First-principles data

[DFT (PBE)] monoclinic HfZrIrP (Pm, monoclinic): mean distance from the Ir site to its 2 nearest neighbours = 2.513 Å